Simulation summary

According to PET-OMat-S (machine-learned potential), VCu2 (space group Cmcm) has an elastic Debye temperature of 345.7 K.
At the SevenNet-l3i5+D3(BJ) (machine-learned potential) level, Cu2CdSiTe4 (space group Pmn21) shows an elastic Debye temperature of 188.8 K.
According to r2SCAN, Ca2Sn2SeS3 (space group I4/mmm, no. 139) has an elastic Debye temperature of 320.9 K.
At the PBEsol level, CdSnWO6 (space group P42nm, no. 102) shows an elastic Debye temperature of 421.2 K.
At the MACE-MPA-0 (machine-learned potential) level, ScURe4 (space group P63mc, no. 186) shows an elastic Debye temperature of 171.4 K.
According to PBEsol, Mn2Fe3Al3 (space group Immm, no. 71) has an elastic Debye temperature of 672.6 K.
According to PBEsol, TiFeH (space group Pmma, no. 51) has an elastic Debye temperature of 586.4 K.
At the MACE-MPA-0 (machine-learned potential) level, Mn3Cr7FeSi5 (space group R3m) shows an elastic Debye temperature of 466.9 K.
At the PBEsol level, CuIn2Sb2 (space group P21/c, no. 14) shows an elastic Debye temperature of 174.7 K.
At the HSE06 level, Sc4Sb3S (space group Cmmm) shows an elastic Debye temperature of 351.4 K.
At the PBEsol level, SrMg2Pt (space group Cmcm) shows an elastic Debye temperature of 235.6 K.
According to PBEsol, AlTa2W5 (space group Pm, no. 6) has an elastic Debye temperature of 326.1 K.
According to Stillinger-Weber (force field), Cd6S5Se (space group C222, no. 21) has an elastic Debye temperature of 316.2 K.
According to PBEsol, TeSe5 (space group C2, no. 5) has an elastic Debye temperature of 210.1 K.
At the PBEsol level, Zr2GaC (space group R3m, no. 160) shows an elastic Debye temperature of 469.8 K.
At the r2SCAN level, CdHg2Te3 (space group Cmc21, no. 36) shows an elastic Debye temperature of 140.5 K.